{"formula": "F occupying one O site in a stack of orthorhombic-phase Hf0.5Zr0.5O2 between (111)-oriented TiN electrodes", "case": "site coordinated to 2 Hf and 3 Ti, 1.4 Å from the electrode's surface plane at interface 2, 6.3×10¹³ cm⁻²", "xc": "LAK", "remark": "one site in one model; the defect moves or rebonds away from this site", "number of Bader electrons that the electrode gains from the defect": 0.35, "Bader charge of the F atom [e]": -0.87}
{"formula": "N_O in a stack of (010)-oriented m-HfO2 between (111)-oriented Pt electrodes", "case": "site coordinated to 2 Hf and 1 Pt, 1.3 Å from the electrode's surface plane at interface 1, 9.4×10¹³ cm⁻²", "xc": "r2SCAN", "remark": "one site in one model; the defect moves or rebonds away from this site", "number of Bader electrons that the electrode gains from the defect": -0.03, "length of the N atom's shortest bond, to Pt [Å]": 2, "Bader charge of the N atom [e]": -1.01}
{"formula": "N on O's site in a stack of monoclinic HfO2(010) between TiN(001) electrodes", "case": "4.3 Å from the electrode's outer plane at interface 1, in the monoclinic HfO2, at a site bonded to 3 Hf, 9.4×10¹³ per cm²", "xc": "LAK", "remark": "one site in one model; includes another atom's leaving its site", "number of Bader electrons that the electrode gains from the defect": -1.40, "Bader charge of the N atom [e]": -1.80}
{"formula": "Cl on O's site in a stack of amorphous Al2O3 between Mo(110) electrodes", "case": "9.0 Å from the electrode's outer plane at interface 2, in the amorphous Al2O3, at a site bonded to 3 Al, 8.9×10¹³ per cm²", "xc": "LAK", "remark": "one site in one model; the defect moves or rebonds away from this site; unstable Bader basins", "number of Bader electrons that the electrode gains from the defect": 0.25, "Bader charge of the Cl atom [e]": -0.85}
{"formula": "Ti on Si's site in a stack of amorphous SiO2 between Mo(110) electrodes with 1.8 more O per nm²", "case": "2.5 Å from the electrode's outer plane at interface 1, at a site bonded to 4 O, 8.9×10¹³ per cm²", "xc": "PBEsol", "remark": "one site in one model; includes another atom's leaving its site", "number of Bader electrons that the electrode gains from the defect": -0.47, "Bader charge of the Ti atom [e]": 1.67}
{"formula": "interstitial hydrogen in an a-ZrO2 stack contacted on both sides by TiN(001) electrodes", "case": "d = 1.8 Å from the electrode's outermost plane, interface 1, 8.6×10¹³ cm^-2", "xc": "r2SCAN", "remark": "one site in one model", "number of Bader electrons that the electrode gains from the defect": 0.27, "length of the H atom's shortest bond, to Ti [Å]": 1.95, "Bader charge of the H atom [e]": -0.61}
{"formula": "interstitial F in a stack of orthorhombic Hf0.5Zr0.5O2 between W(001) electrodes with 6.0 more O per nm²", "case": "d = 2.5 Å from the electrode's outermost plane, interface 1, 7.5×10¹³ cm^-2", "xc": "HSE06", "remark": "one site in one model; the defect moves or rebonds away from this site", "number of Bader electrons that the electrode gains from the defect": -0.57, "Bader charge of the F atom [e]": -0.81}
{"formula": "O vacancy in an W(110)/amorphous Al2O3/W(110) stack with 6.2 more O per nm²", "case": "within the amorphous Al2O3 layer, d = 3.6 Å from the electrode's outermost plane, interface 2, 3 Al neighbours, 8.8×10¹³ cm^-2", "xc": "r2SCAN", "remark": "one site in one model; only metastable here", "number of Bader electrons that the electrode gains from the defect": 0.03, "shortest distance across the vacancy, Al-Al [Å]": 2.72}